Computed values

Task: estimate the harmonic transition-state theory on rev-vdW-DF2 result for HCOOH* → CHOH* + O* on Mo(110) precovered with 7.1 F/nm² (lateral cell area: 1.12 nm²) (remark: this method missed its lab check on clean surfaces' barriers; the layer rearranges into a higher form than its reference, and a lower one may exist; the barrier may be too high, as the path starts above the reactants' lowest state).
Answer: log₁₀ of the forward rate constant kf (s⁻¹) at 200 °C 8.4, log₁₀ of the forward rate constant kf (s⁻¹) at 300 °C 9.3, log₁₀ of the forward rate constant kf (s⁻¹) at 400 °C 9.9 and log10 of the reverse rate coefficient in s⁻¹ per surface site at 300 °C, for unit coverages of the reacting species 2.4